First-principles data

DFT-HSE06 gives Na3Al2P3O12 (space group Cc) a theoretical direct band gap of 7.10 eV, a ρ_calc of 3.06 g cm⁻³ and an energy relative to competing phases of 6 meV atom⁻¹.

DFT-r2SCAN predicts that IrO2F2 (space group I4_1md) has an E_form of -0.92 eV per atom.

DFT-r2SCAN gives Be2CaF6 (space group P2) an electronic part of the relative permittivity at the r²SCAN level of 1.97.

r2SCAN+rVV10 predicts that MnK4O3I2 (space group C2/m) has a largest local moment of 2.40 μ_B, a μ_0M of 0.00 T and an energy of the lowest non-ferromagnetic order relative to the ferromagnetic state of -159 meV per magnetic atom.